tetragonal MnF<sub>2</sub>(100) with a tetragonal W<sub>5</sub>Si<sub>3</sub>(100) overlayer by r2SCAN+rVV10 (remark: this method failed a lab check: work of separation) => work per unit area to separate the interface into two free surfaces 0.94 J m-2
film of Sc<sub>0.9</sub>Y<sub>0.1</sub>O<sub>1.5</sub> on 4H-SiC by r2SCAN with hybrid band edges (remark: a learned potential made the glass) => valence band offset (barrier for holes) 2.279 eV
P43212 SiO2(100) on P-3m1 Ge2Sb2Te5(0001) by r2SCAN+rVV10 with HSE06 band edges => valence band step from Ge<sub>2</sub>Sb<sub>2</sub>Te<sub>5</sub> to SiO<sub>2</sub> -3.55 eV, conduction band step from Ge<sub>2</sub>Sb<sub>2</sub>Te<sub>5</sub> to SiO<sub>2</sub> 3.71 eV
orthorhombic InGaN<sub>2</sub>(010) [wurtzite (10-10)] contacted by rhombohedral B<sub>13</sub>C<sub>2</sub>(0001) by r2SCAN+rVV10 with HSE06 band edges (remark: this method failed a lab check: a barrier's change between two metals on one substrate) => Φ<sub>Bn</sub> -0.19 eV, Φ<sub>Bp</sub> 1.79 eV
RuAl(110)–monolayer ZrS<sub>2</sub> interface by r2SCAN+rVV10 (remark: the sheet didn't stay whole) => unrelaxed work of separation W<sub>sep</sub> 2.162 J m-2, interlayer distance 2.051 Å, work function Φ of the contact 4.839 eV, sheet-induced vacuum level shift 0.327 eV
cubic CdTe(110)/tetragonal InGaSb<sub>2</sub>(100) [zincblende (110)] junction by r2SCAN+rVV10 with HSE06 band edges (remark: not checked against measurements) => valence band step from InGaSb<sub>2</sub> to CdTe -0.87 eV, conduction band step from InGaSb<sub>2</sub> to CdTe 0.31 eV
tetragonal ZnGa<sub>2</sub>Te<sub>4</sub>(100) with a tetragonal Pb<sub>2</sub>ZrTiO<sub>6</sub>(110) [perovskite (100)] overlayer by r2SCAN+rVV10 => work per unit area to separate the interface into two free surfaces 0.29 J m-2, minimum distance across the interface d<sub>min</sub> 2.99 Å, interfacial dipole 0.22 eV
Ta<sub>2</sub>Se–monolayer WSe<sub>2</sub> interface by r2SCAN+rVV10 with HSE06 band edges (remark: this method failed a lab check: a barrier's change between two contacts, against spectra) => Φ<sub>Bn</sub> 0.425 eV, Φ<sub>Bp</sub> 1.324 eV
rhombohedral KPrS<sub>2</sub>(10-14) with a tetragonal NbRu(111) overlayer by r2SCAN+rVV10 (remark: this method failed a lab check: work of separation) => work per unit area to separate the interface into two free surfaces 1.77 J m-2
amorphous Sr0.9Al0.1O1.05 on GaN by dielectric-dependent PBE0 (remark: a learned potential made the glass) => calculated gate dielectric bandgap 4.511 eV
LaScO<sub>3</sub>(001) with an AgMg(110) overlayer by r2SCAN+rVV10 => interfacial distance 1.99 Å
Al<sub>2</sub>O<sub>3</sub>/Al<sub>3</sub>In interface by r2SCAN with HSE06 band edges (remark: a learned potential made the glass; doubtful) => Φ<sub>Bp</sub> 4.681 eV
bilayer with PdS<sub>2</sub> on top of HfS<sub>2</sub> by r2SCAN+rVV10 with HSE06 band edges => conduction band step from HfS<sub>2</sub> to PdS<sub>2</sub> 0.844 eV
orthorhombic Ba<sub>3</sub>GeO(010) contacted by TaN(10-11) [P-62m] by r2SCAN+rVV10 with HSE06 band edges (remark: this method failed a lab check: a barrier's change between two metals on one substrate) => Φ<sub>Bn</sub> 0.65 eV, Φ<sub>Bp</sub> -0.07 eV
YSe/O-terminated diamond(001) interface by r2SCAN with HSE06 band edges (remark: this method failed its lab check) => Φ<sub>Bn</sub> 3.94 eV, Φ<sub>Bp</sub> 1.35 eV
tetragonal BaSe<sub>3</sub>(100) with an orthorhombic CuTe(001) overlayer by r2SCAN+rVV10 (remark: this method failed a lab check: work of separation) => work per unit area to separate the interface into two free surfaces 0.22 J m-2
rutile-type GeO<sub>2</sub>(100) with a Ru(0001) overlayer by r2SCAN+rVV10 => interfacial distance 1.65 Å
crystalline NiRh on amorphous HfO2 with 7 O/nm² between them by r2SCAN with HSE06 band edges (remark: a learned potential made the glass; doubtful) => Φ<sub>Bp</sub> 2.162 eV
orthorhombic Sb<sub>2</sub>Se<sub>3</sub>(100) contacted by cubic PrPt<sub>2</sub>(100) by r2SCAN+rVV10 with HSE06 band edges (remark: this method failed a lab check: a barrier's change between two metals on one substrate; 4f levels left out) => Φ<sub>Bn</sub> 0.67 eV, Φ<sub>Bp</sub> 0.67 eV
film of Be<sub>2</sub>Nd<sub>2</sub>O<sub>5</sub> on GaN by r2SCAN (remark: a learned potential made the glass) => insulator mass density ρ 5.635 g/cm^3, electronic contribution to the insulator's dielectric constant 3.719
SiC(100) [F-43m] contacted by cubic Pt(100) by r2SCAN+rVV10 with HSE06 band edges (remark: this method failed a lab check: a barrier's change between two metals on one substrate) => Φ<sub>Bn</sub> 0.58 eV, Φ<sub>Bp</sub> 1.65 eV [experiment: Pt on SiC (6H): Schottky barrier for electrons 1.31 eV (I-V)]
cubic NdPt<sub>2</sub>(100) with a rhombohedral Pd<sub>20</sub>Te<sub>7</sub>(11-20) overlayer by r2SCAN+rVV10 => work per unit area to separate the interface into two free surfaces 3.16 J m-2, minimum distance across the interface d<sub>min</sub> 2.59 Å, work function difference (Pd<sub>20</sub>Te<sub>7</sub> minus NdPt<sub>2</sub>) 2.42 eV
HfMo<sub>2</sub>/GaAs(001) interface by r2SCAN with HSE06 band edges (remark: this method failed its lab check) => Φ<sub>Bn</sub> 0.51 eV, Φ<sub>Bp</sub> 0.71 eV
bilayer with GaTe on top of HfS<sub>3</sub> by r2SCAN+rVV10 with HSE06 band edges (remark: this method failed a lab check: barrier for holes) => valence band step from GaTe to HfS<sub>3</sub> -0.882 eV